{"formula": "Ti2BrI5", "sg": "Amm2", "case": "Se substituting for I (site 2 of 3), 1 in 20", "xc": "r2SCAN+D3(BJ)", "remark": "doubtful: the cells may differ in a second way, such as a distortion that only some of them made, so their differences needn't come from the stated change", "unit-cell edge length a [angstrom]": 6.381, "relative variation of the volume per atom [%]": -3.016}
{"formula": "ordered ZnIn0.5Al1.5O4", "sg": "R-3m", "case": "Ge replacing In, sublattice concentration 1/4", "xc": "r2SCAN", "unit-cell edge length a [angstrom]": 5.779, "unit-cell edge length c [angstrom]": 14.72, "⟨d⟩ from the doped site to its 6 NNs [angstrom]": 1.913, "relative variation of the volume per atom [%]": -0.790}
{"formula": "Ti4C2SSe", "sg": "P-6m2", "case": "As substituting for S, 1 in 4", "xc": "r2SCAN", "unit-cell edge length a [angstrom]": 3.237, "unit-cell edge length c [angstrom]": 11.49, "⟨d⟩ from the doped site to its 6 NNs [angstrom]": 2.545, "relative variation of the volume per atom [%]": 0.819}
{"formula": "ordered GeSb2S1.5Te2.5", "sg": "Cm", "case": "Al replacing Ge (site 2 of 2), sublattice concentration 1/6", "xc": "r2SCAN+rVV10", "unit-cell edge length a [angstrom]": 7.192, "b [angstrom]": 4.133, "unit-cell edge length c [angstrom]": 26.53, "⟨d⟩ from the doped site to its 6 NNs [angstrom]": 2.661, "relative variation of the volume per atom [%]": 0.223}
{"formula": "Cu2ZnSnS4", "sg": "Pmn21", "case": "Pb replacing Sn, sublattice concentration 1/4", "xc": "r2SCAN", "unit-cell edge length a [angstrom]": 7.639, "b [angstrom]": 6.638, "unit-cell edge length c [angstrom]": 6.324, "⟨d⟩ from the doped site to its 4 NNs [angstrom]": 2.576, "relative variation of the volume per atom [%]": 1.085}
{"formula": "TiNi2Cu", "sg": "P4/mmm", "case": "Pt replacing Ni, x_Pt = 25%", "xc": "r2SCAN", "unit-cell edge length a [angstrom]": 3.099, "unit-cell edge length c [angstrom]": 5.288, "⟨d⟩ from the doped site to its 10 NNs [angstrom]": 2.604, "relative variation of the volume per atom [%]": 5.784}
{"formula": "AuCuIn", "sg": "I4mm", "case": "Ni replacing Cu, sublattice concentration 1/9", "xc": "r2SCAN", "unit-cell edge length a [angstrom]": 3.425, "unit-cell edge length c [angstrom]": 8.654, "⟨d⟩ from the doped site to its 10 NNs [angstrom]": 2.821, "relative variation of the volume per atom [%]": -0.705}
{"formula": "ilmenite-type ZnGeO3", "sg": "R-3", "case": "Nb replacing Ge, x_Nb = 12.5%", "xc": "r2SCAN", "unit-cell edge length a [angstrom]": 5.020, "unit-cell edge length c [angstrom]": 13.84, "⟨d⟩ from the doped site to its 6 NNs [angstrom]": 2.040, "relative variation of the volume per atom [%]": 2.056}